Calculated properties

Task: estimate the r2SCAN meta-GGA result for a film, in (001) orientation, of InCl (thickness t ≈ 9 Å).
Answer: electron affinity 3.32 eV